First-principles data

Formula & Functional & Result \\
\hline
a vacancy of S beside a vacancy of S in the same plane in free-standing monolayer 2H-MoS2 & r2SCAN+rVV10 & lowest-energy charge state for a mid-gap Fermi level 0.00 e \\
single W vacancy in suspended monolayer 2H-WSe2 subjected to 2% equibiaxial tension & r2SCAN+rVV10 & lowest-energy charge state for a mid-gap Fermi level 0.00 e \\
Ni on Te's site in free-standing monolayer 2H-MoTe2 & r2SCAN+rVV10 & lowest-energy charge state for a mid-gap Fermi level 0.00 e \\
nitrogen on the boron site in freestanding monolayer h-BN & HSE06 hybrid DFT & lowest-energy charge state for a mid-gap Fermi level 0.00 e; upper limit of the stable charge-state range 1 e; stable charge state, min. 0.00 e \\